crystal & system & functional & remark & ¹¹⁵In hyperfine tensor average (A$_{xx}$ + A$_{yy}$ + A$_{zz}$)/3 [MHz] & weakest principal hyperfine coupling to the indium-115 nucleus [MHz] & ¹¹⁵In hyperfine coupling tensor principal component (intermediate in magnitude) [MHz] & principal value of A(¹¹⁵In) with the largest magnitude [MHz] \\
\hline
amorphous In-Ga-Zn oxide (In:Ga:Zn = 5:1:6) & In atom (neighbours O at 2.11, 2.13, 2.14, 2.14 and 2.33 Å; nearest metal Zn at 3.02 Å; 5.2 Å from the defect) at an O vacancy (charge +1; the missing O was bonded to 2 In and 1 Ga; nearest metals Ga at 1.6 Å, In at 2.0 Å, Zn at 3.2 Å, Zn at 3.3 Å and In at 3.3 Å) & HSE06 on r²SCAN geometries & not checked against measurements; a learned potential made the glass; this method's Ga and In couplings were 30 to 70% too small in two measured radicals; the isotropic part lacks core polarization; this form is never the stable one in HSE06 & 21.5 & 19.1 & 19.3 & 26.2 \\
InGaZnO$_4$ (amorphous, low density, 5.53 g/cm³) & In atom (neighbours O at 2.04, 2.05, 2.17, 2.35 and 2.52 Å; nearest metal Zn at 3.05 Å; 2.82 Å from the defect) at an O vacancy (charge +1; the missing O was bonded to 3 In and 1 Ga; nearest metals Ga at 2.2 Å, In at 2.3 Å, In at 2.4 Å, In at 2.8 Å and In at 3.0 Å) & HSE06 on r²SCAN geometries & not checked against measurements; a learned potential made the glass; this method's Ga and In couplings were 30 to 70% too small in two measured radicals; the isotropic part lacks core polarization; this form is never the stable one in HSE06 & 85.0 & 65.0 & 69.0 & 121 \\